Compound, Space group, Case, Functional, Remark, a_iso(²⁷Al) [MHz], ²⁷Al dipolar hyperfine coupling b (A∥ = a_iso + 2b) [MHz]
wurtzite AlN, P63mc, "Ca on Al's site next to Ti on Al's site, charge +1, spin 1/2, about C1 symmetry, nucleus: Al with 4 N at 1.85 to 1.90 Å, 1.9 Å from the atom with the most spin, the lower in isotropic coupling's size of 2 such", DD-PBE0 on HSE06 geometries, the isotropic part lacks core polarization, -27.0, 0.80
α-aluminium oxide, -, "chlorine–zirconium defect pair (Cl_O–Zr_Al), charge 0, spin 1, about C1 symmetry, nucleus: Al with 6 O at 1.85 to 2.01 Å, 3.47 Å from the atom with the most spin", DD-PBE0 on HSE06 geometries, the ground state is unsure; the isotropic part lacks core polarization, 11.0, 0.76